First-principles data

Within r2SCAN+U, La24ScTi7O48 (lanthanum scandium titanium oxide) in Cm is found to have a formation energy of -3.6 eV/atom.
TiTa3 in Fm-3m was studied in r²SCAN, where its net magnetic moment equals 0.3 μB/atom.
Within r²SCAN, the (010) surface of Y5Fe2Te2 (yttrium iron telluride) in Cmcm is found to have a work function of 2.7 eV.
Within r2SCAN+rVV10, MoPd3 in R-3m is found to have an elongation of the equilibrium shape of 1, a flatness of the equilibrium shape of 1.14, a share of the equilibrium shape on its main form of face of 27 %, a mean surface energy of the equilibrium shape of 2.123 J/m², a formation energy of a 5 nm particle of 0.219 eV per atom and a sphericity of the equilibrium shape of 0.94.
intermetallic YMgPd in P-62m was studied in r²SCAN, where its density equals 5.62 g/cm³, its energy above competing phases equals -18 meV/atom, its cohesive energy equals 4.01 eV/atom and its states at Fermi level equals 0.82 per eV per atom.
Bi2Se2S in R-3m was studied in HSE, where its calculated least direct gap equals 0.87 eV.
The (100) surface of CsNbN2 (cesium niobium nitride) in I-42d was studied in r2SCAN+rVV10 (remark: may be polar), where its surface energy equals 2.0 J/m2.
YNiC2 (yttrium nickel carbide) in Amm2 was studied in r²SCAN, where its elongation of the equilibrium shape equals 1.08, its flatness of the equilibrium shape equals 1.19, its mean surface energy of the equilibrium shape equals 1.56 J/m², its formation energy of a 5 nm particle equals -0.278 eV per atom and its sphericity of the equilibrium shape equals 0.89.
Within r2SCAN+rVV10, the (130) surface of InTe2 (indium telluride) in Cmcm is found to have a work function of 5.2 eV.
intermetallic Zr3Cd4 in I4/mmm was studied in r²SCAN, where its volume equals 22 Å³/atom.
Within r²SCAN, the (105) surface of ThRu2Ge2 (thorium ruthenium germanide) in I4/mmm is found to have a work function of 3.7 eV.
Within the study of doping limits (r2SCAN, against HSE06's band edges), Bi2CdTiO6 (bismuth cadmium titanium oxide) in R3 is found to have a n-type doping limit below the conduction-band bottom of 1.59 eV and a p-type doping limit above the valence-band top of 1.44 eV.